First-principles data

BaS3SeZr2 [I4/mmm] was studied in r2SCAN+rVV10, where its average volume per atom equals 24.4 Å³/atom. Within our DFT code (r2SCAN), InSe with 10^16.2 zinc dopant atoms per cubic centimetre, synthesized at 370 °C with the anion share set to 1 (remark: an upper limit) is found to have a log10 of the compensating charge density in cm⁻³ of 12. Within HSE06, Be3Po2Te2Zn [Pm] is found to have a theoretical smallest direct gap of 2.50 eV. Within VASP (PBE+U), Ba in Al10Ga26N36 is found to have a defect level above the VBM of 1.391 eV, a hole capture barrier height of 0.511 eV, a decimal logarithm of the coefficient of hole capture of -11.4 cm³/s and an electron capture coefficient (radiative) of 0.131 10⁻¹³ cm³/s. Within PBEsol, CSc4Sn2 [I4/mmm] is found to have a D_calc of 4.96 g/cm^3 and a DOS(E_F) of 0.09 per eV per atom. Within r2SCAN+D4, AgGeSb2Te5 [P3m1] is found to have an energy per unit area required to peel a layer from the bulk of 28.9 meV/Å² and an E_exf (no vdW term) of 14.4 meV/Å². 3C-SiC:NV⁻ (side C, strain ε = (+0.1%, +2%, −1.9%)) was studied in VASP (PBE), where its ZFS parameter D equals 1386 MHz, its E equals 566 MHz and its C-13 Fermi contact constant A_FC at C1 equals 42.3 MHz. Within r2SCAN, Ga4HLuNi [Cmcm] (no spin) is found to have a formation energy from the elements of -0.34 eV/atom. the HO–Si–S–Si(O)(O)–NH2 surface dimer under +0.5% strain was studied in PBE, where its combined strain and steric hindrance energy equals 0.59 eV per dimer and its electron removal energy equals 3.56 eV. Within PBE, BaReRuP2 [I-4m2] is found to have a total magnetic moment per atom of 0.00 Bohr magnetons per atom. NdNi2Sb2(100) [Pnma] was studied in r2SCAN (remark: on (100), nearest to Ni), where its energy of dissociatively adsorbed CH4 with adjacent fragments, using the r²SCAN functional equals 1.28 eV. CeOs2Si2 [I4/mmm] was studied in r2SCAN, where its total magnetic moment per atom equals 0.20 Bohr magnetons per atom.